DFT results

## BeCr2Se4 [#227]
DFT (r2SCAN) results
size of the Cr NMR quadrupolar coupling C_Q: 0.830 MHz
frequency of the uppermost Cr NQR line: 0.434 MHz
electric field gradient V_zz at Se: 6.36 ×10²¹ V/m²
Se quadrupolar asymmetry parameter η_Q: 0.08

## Hf2MgZr6 [#187]
DFT (r2SCAN) results
interband contribution to ε_2 at 3 eV: 18
interband contribution to ε_2 at 5 eV: 6.6

## GaRhZr [#189]
DFT (r2SCAN) results
average interband ε₂ between 800 and 2500 nm: 28

## ordered Cs0.5Na0.5N2 [#141]
DFT (r2SCAN) results
interband contribution to ε_2 at 0.5 eV: 23
interband contribution to ε_2 at 0.75 eV: 13
interband contribution to ε_2 at 1 eV: 4.1
interband contribution to ε_2 at 1.25 eV: 1.3
interband contribution to ε_2 at 1.5 eV: 0.29
interband contribution to ε_2 at 2 eV: 0.06

## RbCuPu2S4 [Cmcm]
DFT (r2SCAN) results
energy above the hull (EAH): 0.0 meV atom⁻¹
cohesive energy of the solid: 4.63 eV atom⁻¹
mass per unit volume: 6.46 g/cm³
heat of formation with spin-orbit effects included: -1.733 eV atom⁻¹

## IrRh6Ti [#225]
DFT (r2SCAN) results
plasma frequency ω_p: 7.27 eV
√⟨v_F²⟩: 5.91 ×10⁵ m/s
electrical resistivity times electron MFP: 5.84 ×10⁻¹⁶ Ω m²

## Ba4AgSn3O12 [Im-3m], 119Sn Mössbauer spectrum
DFT (r2SCAN) results
electric field gradient V_zz at Sn: 6.19 ×10²¹ V/m²

## GaLi4O6Ta [#5]
DFT (r2SCAN) results
m_h* (2° from c*): 1.5 mₑ
hole effective mass m_h* at 2° from [100]: 3.6 mₑ
effective hole mass parallel to b: 8.4 mₑ

## Ge5Ir2La5 [#12]
DFT (r2SCAN) results
interband contribution to ε_2 at 3 eV: 14
interband contribution to ε_2 at 5 eV: 8.6

## ZrF [R-3m]
r2SCAN+rVV10 results
electronic DOS at the Fermi energy: 0.21 per eV per atom

## Pt3Cu [R-3m]
DFT (r2SCAN) results
electric field gradient V_zz at Cu: -2.47 ×10²¹ V/m²
Cu quadrupolar asymmetry parameter η_Q: 0.00
size of the Cu NMR quadrupolar coupling C_Q: 13.1 MHz
frequency of the uppermost Cu NQR line: 6.57 MHz

## hcp hafnium [#194]
DFT (r2SCAN) results
density of states at the Fermi level with spin-orbit coupling: 0.64 per eV per atom
E_coh with spin-orbit coupling: 6.02 eV atom⁻¹
measured: cohesive energy = 620.1 kJ/mol (enthalpy of atomisation at 298 K)

## CaIn6Mg5 [#71]
DFT (r2SCAN) results
number of electrons in occupied 5s states per In atom: 1.5
E_F-referenced center of mass of the occupied In 5s partial DOS: -5.34 eV
number of electrons in occupied 5p states per In atom: 2.7
E_F-referenced center of mass of the occupied In 5p partial DOS: -2.71 eV

## IrRhSr2Zn6 [#166]
DFT (r2SCAN) results
electronic DOS at the Fermi energy: 0.31 per eV per atom

## Bi3SrZr [#57]
r2SCAN+rVV10 results
Sr 4d contribution to N(E_F) in states per eV per Sr atom: 0.34
Zr 4d contribution to N(E_F) in states per eV per Zr atom: 1.02
Bi 6s contribution to N(E_F) in states per eV per Bi atom: 0.030
Bi 6p contribution to N(E_F) in states per eV per Bi atom: 0.44

## ZrTa4Nb5 [P4/mmm]
DFT (r2SCAN) results
λ at the reflectance dip: 550 nm
reflectance at the local minimum of the reflection spectrum: 44 %